ScLaC (Pmmn, orthorhombic), Sr_La, sublattice concentration 1/12 / DFT (PBEsol) / energy of substitution: 0.5 eV
Os₂USi₂ (Fmmm, orthorhombic), Sb_Si, sublattice concentration 1/16 / DFT (PBEsol) / energy of substitution: 2.2 eV
IrMgP (P2₁/c, monoclinic), Pt_Ir, sublattice concentration 1/8 / r²SCAN+rVV10 / energy of substitution: 0.1 eV
ZnCdMg₂Te₄ (Amm2, orthorhombic), Al_Cd, sublattice concentration 1/4 / DFT (PBEsol) (remark: doubtful) / energy of substitution: 0.9 eV
Cd₇MgSe₃Te₅ (Cm, monoclinic), Sb_Se (site 1 of 2), sublattice concentration 1/6 / DFT (PBEsol) / energy of substitution: 2.1 eV
β-MoB₂ (R-3m, rhombohedral), Re_Mo, sublattice concentration 1/8 / DFT (PBEsol) / energy of substitution: 0.7 eV
CoSi₄ (P3₁21, trigonal), Fe_Co, sublattice concentration 1/6 / vdW-DF-cx (remark: doubtful: it includes the strain energy of another functional's geometry) / energy of substitution: 0.0 eV
B2 MnNi (Pm-3m, cubic), W_Mn, sublattice concentration 1/16 / r²SCAN+rVV10 / energy of substitution: 2.1 eV
AlGa₇N₅As₃ (P3m1, trigonal), Sn_Ga (next to 1 N), sublattice concentration 1/14 / PET-OMAD-S (machine-learned potential) / energy of substitution: 1.7 eV
Co₂CaP₂ (P3₂21, trigonal), Ru_Co (site 2 of 2), sublattice concentration 1/12 / DFT (PBEsol) / energy of substitution: 0.4 eV
B20 AlPt, Mo_Al, sublattice concentration 1/16 / SevenNet-l3i5 (machine-learned potential) / energy of substitution: 2.6 eV
Ta5Mo3 (Pmm2), W substituting for Mo (next to 2 Mo and 6 Ta), 1 in 12 / optB88-vdW (remark: doubtful: it includes the strain energy of another functional's geometry) / energy of substitution: 0.2 eV
Co₃Sc₂Si (P6₃/mmc, hexagonal), In_Si, sublattice concentration 1/6 / DFT (LDA) (remark: doubtful: it includes the strain energy of another functional's geometry) / energy of substitution: 2.4 eV
BiB₂O₄F (P3₂, trigonal), Ge_B (next to 1 F and 3 O), sublattice concentration 1/6 / r²SCAN+D3(BJ) / energy of substitution: 4.5 eV
Mo₂NbTa (P4/mmm, tetragonal), Hf_Ta, sublattice concentration 1/8 / hybrid DFT (HSE06) / energy of substitution: 0.8 eV
MoW₃Se₆Te₂ (Cm, monoclinic), I_Te, sublattice concentration 1/4 / hybrid DFT (HSE06) (remark: doubtful: it includes the strain energy of another functional's geometry) / energy of substitution: 1.5 eV